a-InGaZnO₄ (cooling rate 270 K/ps), In atom (neighbours O at 2.03, 2.07, 2.11, 2.32 and 2.49 Å; nearest metal Zn at 3.14 Å; 4.53 Å from the defect) at an O vacancy (charge +1; the missing O was bonded to 1 In and 2 Zn; nearest metals Zn at 1.7 Å, In at 1.9 Å, Zn at 2.3 Å, In at 3.3 Å and Zn at 3.3 Å) / HSE06 on r²SCAN geometries (remark: a learned potential made the glass; it may ionize in a larger cell; this form is never the stable one in HSE06) / net s spin on the atom (in its PAW sphere): 0.002 electrons / net p spin on the atom (in its PAW sphere): 0.000 electrons / net d spin on the atom (in its PAW sphere): 0.000 electrons